First-principles data

RPBE on rescaled r²SCAN geometries run on Rh (Fm-3m), F-O complex (off-center substitutional F at the Rh site, interstitial O), supercell size: 108 sites (remark: not checked against measurements; may include binding to the vacancy beside F; the interaction reaches far, so further shells and periodic images may matter) finished: binding energy E_b in the most energetically favorable arrangement identified (positive values indicate attraction) = 1.179 eV
r²SCAN+rVV10 run on polar orthorhombic (Pca21) Hf0.5Zr0.5O2 with Ba on 3.12% of the cation sites and compensating vacancies on 1.56% of the O sites, clamped to the polar phase's (111) plane at -3% biaxial strain, in its own lowest orientation, one quasi-random Zr16Hf15BaO63 cell (remark: not checked against measurements) finished: shortest axis of the pseudocubic unit cell = 4.991 Å, intermediate pseudocubic lattice constant = 5.034 Å, longest pseudocubic axis = 5.202 Å
rev-vdW-DF2 run on trilayer with MoSe2 (AbA) at the bottom, MoSe2 (BaB) in the middle and WSe2 (AbA) on top, atomic planes listed from the bottom, A/B/C for anions, layers strained to share one in-plane unit cell (remark: not checked against measurements; sensitive to the choice of valence shells) finished: interlayer adhesion energy per interface = 23.01 meV/Å²
DD-PBE0 on HSE06 geometries run on monoclinic HfO2 (P21/c), Lu on Hf's site next to W on Hf's site, charge -1, spin 1, about C1 symmetry, nucleus: Hf with 7 O at 2.00 to 2.28 Å, 3.39 Å from the atom with the most spin (remark: hardly checked against measurements for such a metal; the isotropic part lacks core polarization) finished: isotropic component of the ¹⁷⁷Hf hyperfine tensor = 4.18 MHz, dipolar ¹⁷⁷Hf hyperfine coupling constant T (A∥ = a_iso + 2T) = 0.40 MHz
PBE0-D3(BJ) on r²SCAN+rVV10 geometries run on Hf2Si2O5N2 in the amorphous state, reaction Si-O + HBr → Si-Br + H-O of one molecule with one Si-O bond, single site chosen for a low-energy transition state: bond length 1.61 Å, Si under attack with 3 O and 1 N neighbors, departing O with 2 Si neighbors and a bond angle of 176° (remark: not checked against measurements; a learned potential made the glass; other bonds change too; the search is unsure in glasses with a metal) finished: E(pre-reaction complex) − E(empty glass) − E(free molecule) = 0.45 eV
HSE06 on r²SCAN geometries run on indium zinc oxide (amorphous, 1 In per 3 Zn), In atom (bonded to 4 O; 3.94 Å from the defect) at an O vacancy holding one H (charge +1; as H on metal; the missing O was bonded to 1 In and 3 Zn; nearest metals Zn at 1.8 Å, Zn at 2.0 Å, In at 2.4 Å, Zn at 2.5 Å and Zn at 3.0 Å) (remark: such values missed their lab check, which had only other elements; a learned potential made the glass) finished: QCC C_Q for In-115 = -198 MHz
DFT-r2SCAN run on C_Si–F complex near the interface between SiO2 and the polar faces of 4H-SiC, interface 1 (SiO2 on the silicon face, (0001), of 4H-SiC), 5.8 Å into the 4H-SiC (remark: one site in one model; not checked against measurements) finished: E_bind of F (isolated-atom reference, positive = stable against loss of the atom), same charge +1 with and without the atom = 1.49 eV, E_bind of F (isolated-atom reference, positive = stable against loss of the atom), same charge 0 with and without the atom = -0.37 eV, binding energy relative to an isolated F atom with the Fermi level at midgap of 4H-SiC (positive = bound) = -0.17 eV, E_b vs. free F atom (E_F = E_c of 4H-SiC, > 0 if bound) = 0.98 eV
rev-vdW-DF2 run on α-cristobalite SiO2(101) with a single-silanol density of 4.9 nm⁻², band of the bend of CH bonded to two C and Ru (mixed with the skeletal bend at CH bonded to two C and Ru; the 6th highest in wavenumber of 6 such; 5 modes per cell) at the reacting site after the step O-H* + RuCpEt(CO)2 → O-Ru(C5H5)(CO)2* + C2H6, cell area 1.6 nm² (remark: such values missed their lab check in r2SCAN+rVV10; the product may have lower forms) finished: mean harmonic wavenumber weighted by IR intensity = 821 cm^-1
DFT-r2SCAN run on bixbyite In2O3 (Ia-3), Te on O's site, net spin 0 μB at charge +2 and 1 μB at charge +1 (remark: one charge is never the lowest (negative U); such energies were too low in their lab check) finished: E_abs for electron photoemission to the conduction band from q = +1 (vertical) = 1.21 eV
RPBE at r²SCAN's lattice run on 4H-SiC (P63mc), P on Si's site next to S on C's site, 4H polytype, charge +1, Cs symmetry finished: mean separation of the defect's phosphorus atom from 3 neighbouring carbon atoms = 1.809 Å
optB88-vdW on rev-vdW-DF2 geometries run on bare monoclinic ZrO2(001) substrate, ordered monolayer of the phosphonic acid C8H19O3P (R-PO(OH)2 → RPO3H* + H*, R = octyl, H* on a surface anion) (remark: this kind of calculation missed its lab check; at one density or more, protons moved, so the layer isn't quite the equation's product; at one density or more, includes a rearrangement of the surface) finished: grafting density that minimizes the energy per molecule (candidates 2.48 and 3.73) = 2.48 molecules/nm²
ωB97M-V//ωB97X-D3(BJ) run on silylation channel of the gas-phase VCl4 + SiH2Cl2 reaction leading to V(SiHCl2)Cl3 + HCl (remark: spin-contaminated) finished: Eckart transmission coefficient for the highest-energy transition state at 100 °C = 1.3, Eckart transmission coefficient for the highest-energy transition state at 200 °C = 1.2, Eckart transmission coefficient for the highest-energy transition state at 300 °C = 1.1, Eckart transmission coefficient for the highest-energy transition state at 400 °C = 1.1